DFT results

compound; space group; case; method; remark; result
NaOsO3; Pnma; at 600 K; r2SCAN meta-GGA; -; "κ_L,a 4.7 W m⁻¹ K⁻¹; phonon thermal conductivity along b 4.6 W m⁻¹ K⁻¹; lattice thermal conductivity along the c axis 4.8 W m⁻¹ K⁻¹"
aeschynite-type YCrWO6; -; 600 K; r2SCAN+U; -; "κ_L,a 3.5 W m⁻¹ K⁻¹; phonon thermal conductivity along b 4.0 W m⁻¹ K⁻¹; lattice thermal conductivity along the c axis 4.8 W m⁻¹ K⁻¹"
ThFeAsN; P4/nmm; 600 K; r2SCAN meta-GGA; -; "lattice component of thermal conductivity (κ_l) 6.7 W m⁻¹ K⁻¹; isotopically pure lattice thermal conductivity 6.7 W m⁻¹ K⁻¹; κ_ph with boundary scattering for 100 nm grains 4.8 W m⁻¹ K⁻¹; thermal diffusivity of the lattice 3.0 mm²/s; heat capacity at constant volume (C_v) 2.20 MJ/(m³ K); anharmonic phonon line width in % of frequency (heat-capacity-weighted average) 2.2"
La2ScAlS6; P21/c; at 600 K; r2SCAN meta-GGA; -; "lattice component of thermal conductivity (κ_l) 1.4 W m⁻¹ K⁻¹; isotopically pure lattice thermal conductivity 1.4 W m⁻¹ K⁻¹; κ_ph with boundary scattering for 100 nm grains 1.2 W m⁻¹ K⁻¹; thermal diffusivity of the lattice 0.74 mm²/s; heat capacity at constant volume (C_v) 1.86 MJ/(m³ K); anharmonic phonon line width in % of frequency (heat-capacity-weighted average) 5.8"
strontium gold phosphide (SrAu2P4); Fddd; 300 K; r2SCAN meta-GGA; -; "κ_L,a 3.1 W m⁻¹ K⁻¹; phonon thermal conductivity along b 3.5 W m⁻¹ K⁻¹; lattice thermal conductivity along the c axis 0.75 W m⁻¹ K⁻¹"
HfZrS4; C2/m; at 300 K; r2SCAN+rVV10; -; "lattice component of thermal conductivity (κ_l) 8.3 W m⁻¹ K⁻¹; isotopically pure lattice thermal conductivity 8.3 W m⁻¹ K⁻¹; κ_ph with boundary scattering for 100 nm grains 4.4 W m⁻¹ K⁻¹; thermal diffusivity of the lattice 5.1 mm²/s; heat capacity at constant volume (C_v) 1.62 MJ/(m³ K); anharmonic phonon line width in % of frequency (heat-capacity-weighted average) 4.0"
ZnMnAsO6; P-31c; 600 K; r2SCAN+U; "metallic, and in good metals electrons carry most of the heat; the lattice part leaves out scattering by electrons, so may be too high"; "κ_L,a 3.1 W m⁻¹ K⁻¹; phonon thermal conductivity along b 3.1 W m⁻¹ K⁻¹; lattice thermal conductivity along the c axis 2.3 W m⁻¹ K⁻¹"
Ca2TeO5; C2/c; 600 K; r2SCAN meta-GGA; -; "κ_L,a 2.3 W m⁻¹ K⁻¹; phonon thermal conductivity along b 2.3 W m⁻¹ K⁻¹; lattice thermal conductivity along the c axis 3.1 W m⁻¹ K⁻¹"
yttrium scandium tungsten nitride (YScW2N6); C2/c; 600 K; r2SCAN meta-GGA; -; "κ_L,a 4.0 W m⁻¹ K⁻¹; phonon thermal conductivity along b 3.0 W m⁻¹ K⁻¹; lattice thermal conductivity along the c axis 5.5 W m⁻¹ K⁻¹"
Ba2TeSe; R-3m; 600 K; r2SCAN+rVV10; -; "lattice component of thermal conductivity (κ_l) 2.5 W m⁻¹ K⁻¹; isotopically pure lattice thermal conductivity 2.5 W m⁻¹ K⁻¹; κ_ph with boundary scattering for 100 nm grains 2.1 W m⁻¹ K⁻¹; thermal diffusivity of the lattice 2.4 mm²/s; heat capacity at constant volume (C_v) 1.04 MJ/(m³ K); anharmonic phonon line width in % of frequency (heat-capacity-weighted average) 2.7"
double perovskite Ca2CrTaO6; -; 600 K; r2SCAN+U; -; "lattice component of thermal conductivity (κ_l) 3.6 W m⁻¹ K⁻¹; isotopically pure lattice thermal conductivity 3.6 W m⁻¹ K⁻¹; κ_ph with boundary scattering for 100 nm grains 2.9 W m⁻¹ K⁻¹; thermal diffusivity of the lattice 1.1 mm²/s; heat capacity at constant volume (C_v) 3.35 MJ/(m³ K); anharmonic phonon line width in % of frequency (heat-capacity-weighted average) 3.8"
strontium indium fluoride (SrInF5); C2/c; 300 K; r2SCAN meta-GGA; -; "lattice component of thermal conductivity (κ_l) 2.3 W m⁻¹ K⁻¹; isotopically pure lattice thermal conductivity 2.3 W m⁻¹ K⁻¹; κ_ph with boundary scattering for 100 nm grains 2.0 W m⁻¹ K⁻¹; thermal diffusivity of the lattice 0.80 mm²/s; heat capacity at constant volume (C_v) 2.83 MJ/(m³ K); anharmonic phonon line width in % of frequency (heat-capacity-weighted average) 4.7"